{"formula": "MgCdZn2O4", "sg": "Pc", "case": "temperature: 900, bands: hse06, carriers: electrons, doping: 19", "xc": "phonons at Γ and the response to a field (r²SCAN)", "ε_s (AMSET input)": 8.4, "effective energy of the polar optical phonons [meV]": 67}
{"formula": "Y2Ni", "sg": "C2/m", "xc": "r2SCAN", "D_calc [g/cm³]": 5.33, "formation energy ΔE_cp relative to the most competing phases [meV/atom]": 5, "atomization energy per atom [eV atom⁻¹]": 4.55, "DOS at the Fermi level [per eV per atom]": 0.86}
{"formula": "LuCu6In6", "sg": "Immm", "xc": "r2SCAN", "avg. imaginary dielectric constant from band-to-band transitions (800–2500 nm)": 42.3, "average C_abs/V of a small sphere in water (λ = 700–1350 nm) [μm² per μm³]": 4.5, "average C_abs/V of a small sphere in water (λ = 400–700 nm) [μm² per μm³]": 11.3}
{"formula": "MgGa5O8", "sg": "F-43m", "xc": "r²SCAN, for the best-conducting or the mean polarisation", "photon energy for an interband contribution of 1 to the imaginary permittivity (light polarized along the best-conducting direction or polarization-averaged) [eV]": 1.28, "lowest plasmon energy (best-conducting or mean polarization) [eV]": 1.16}